First-principles data

amorphous phosphosilicate with a 1:8 phosphorus-to-silicon atom ratio (represented by Si32P4O74), reaction Si-O + HF → Si-F + H-O of one molecule with one Si-O bond, scission of a representative 1.61 Å bond, with 4 O around the attacked silicon and 2 Si subtending 162° at the leaving oxygen
functional: r2SCAN on r2SCAN+rVV10 geometries
remark: not checked against measurements; the glass is a bond-switching model
ΔE(free molecule + empty glass → pre-reaction complex): -0.60 eV

H interstitial near the interfaces of Hf0.5Zr0.5O2 on SiO2 on Si(001), interface 1 (upper (001) face of Si, against SiO2), 1.0 Å deep in Si, 2 bonded Si neighbours when charged +1, 1 when charged -1
functional: DFT-HSE06
remark: one site in one model; its depth differs with its charge
M_tot (spin) for charge state -1: 0.00 μ_B
nearest-neighbour distance of the H atom (H–Si), q = -1: 1.449 Å
IAO charge of the H atom, charge state -1: -0.18 e

polar orthorhombic (Pca21) ZrO2, (011) layer strained biaxially by 0%, no domain walls, long axis as 1 and polarization direction as 3, fluorite taken as the nonpolar reference
functional: DFT-PBEsol
remark: not checked against measurements
stiffness matrix element C44: 82 GPa
stiffness matrix element C55: 85 GPa
stiffness matrix element C66: 121 GPa

hydroxylated monoclinic HfO2(-111), with 2.3 terminal OH and 2.3 bridging OH per nm², surface Hf atom (bonded to 6 O, and to O of the adsorbate; 1.8 Å below the adsorbate-free surface's top heavy atom) beside the adsorbed product of the step (O)2Hf(C5H5)(NMe2)* + H2O → (O)2Hf(C5H5)(OH)* + HNMe2 (earlier: HfCp(NMe2)3 binds at O-H and loses NMe2 as HNMe2, then the grafted group loses NMe2 as HNMe2 to another O-H), coverage 0.76 per nm²
functional: r2SCAN ΔSCF on r2SCAN+rVV10 geometries
remark: its lab check passed, but had no case like this; its calibration, in a metal, may not carry over; the product may have lower forms; less sure for a transition metal in a compound
Hf 4f7/2 XPS peak position on a binding-energy scale zeroed at the adsorbate-free surface's vacuum level and calibrated with one measured line: 21.42 eV

Σ11 (441)/(-2-25)[1-10] asymmetric tilt grain boundary in bcc Mo
functional: LAK + Landauer transport
remark: the same calculation in r2SCAN missed its lab check
areal resistance: 1.11 fΩ m²
average reflection probability R for electrons incident from the (441) grain: 55.3 %
average reflection probability R for electrons incident from the (-2-25) grain: 56.7 %
conductance per area from the Landauer formula: 0.5048 ×10¹⁵ S/m²

surface reaction CpH(ads) → Cp(ads) + H(ads) on NiAl(110) with Al/Ni termination
functional: RPBE//rev-vdW-DF2
TS energy vs. gas-phase reactant: 0.99 eV

Si(100)-(2×1), with one H on each dimer atom, reaction Si-H* + Si2H6 → Si-SiH3* + SiH4 (ligand exchange on a hydrogen-ended surface), 1.18 nm² cell
functional: HSE06-D3(BJ)//r2SCAN+rVV10
remark: its k-points omit Γ, so the gap may be too wide
calculated thin-slab E_g including surface states prior to reaction: 2.12 eV
E_HOMO (slab, vs. vacuum, before reaction): -5.50 eV
vacuum-aligned lowest empty level of the slab before the surface reaction: -3.38 eV
calculated thin-slab band gap including surface states at the transition state: 2.12 eV
calculated energy gap of the reacted thin slab including surface states once any gaseous product has left: 2.13 eV
E_HOMO − E_vac of the slab after the reaction step with any gaseous product removed: -5.51 eV

gas-phase reaction Nb(NMe2)5 + H2 → NbH(NMe2)4 + HNMe2
functional: transition-state theory on ωB97M-V//PBE0-D3(BJ)
remark: not checked against measurements
lg(k′/s⁻¹) at 200 °C and 100 Pa coreactant partial pressure, pseudo-first-order: -6.9
lg(k′/s⁻¹) at 300 °C and 100 Pa coreactant partial pressure, pseudo-first-order: -5.0
lg(k′/s⁻¹) at 400 °C and 100 Pa coreactant partial pressure, pseudo-first-order: -3.7

CH3-terminated amorphous SiO2 (4.1 Si-CH3 nm⁻²), Cl atom (bonded to Si of the surface) of reacted ZrCl4 (split into Cl3Zr (on O) and Cl (on Si)), adsorption density 0.69 nm⁻²
functional: PBEsol ΔSCF on r2SCAN+rVV10 geometries
remark: not checked against measurements; one small patch, and a learned potential made the glass; other products may be lower
Cl 2p3/2 binding energy minus that of Cl bonded to Zr in gaseous ZrCl4: -1.36 eV

TaC (#225), Ge solute, rich conditions defined by equilibrium with the elemental solids or by vacancy formation energies falling to zero, other intermetallic or compound phases disregarded
functional: PBEsol on r2SCAN geometries
remark: the same calculation in r2SCAN missed its lab check
activation energy for C-vacancy-mediated diffusion at equilibrium under Ta-rich conditions, referenced to the most stable site: 3.92 eV
C-rich equilibrium activation enthalpy of diffusion via V_C, with its most stable site as the zero of energy: 5.21 eV

surface reaction Ru(CH3NC(CH2)NCH3)_ads → Ru_ads + CH3NC(CH2)NCH3_ads on Ru(10-11)
functional: r2SCAN+rVV10//rev-vdW-DF2
remark: this method puts whole depositions too far uphill
ΔE_rxn (species adsorbed separately): -0.16 eV

6-layer stack of BN in Ab Bc Ab Bc Ab Bc stacking, stacking listed bottom to top, anions in uppercase
functional: r2SCAN+rVV10
remark: not checked against measurements
mean on-site electrostatic potential of layer 2 with respect to that of layer 1 (layers labeled from the bottom): 139.4 mV
Δn_e transferred upwards from layer 1 to layer 2: -3.30 ×10¹² cm⁻²
mean on-site electrostatic potential of layer 3 with respect to that of layer 2 (layers labeled from the bottom): -114.3 mV
Δn_e transferred upwards from layer 2 to layer 3: 3.27 ×10¹² cm⁻²
mean on-site electrostatic potential of layer 4 with respect to that of layer 3 (layers labeled from the bottom): 117.0 mV
Δn_e transferred upwards from layer 3 to layer 4: -3.30 ×10¹² cm⁻²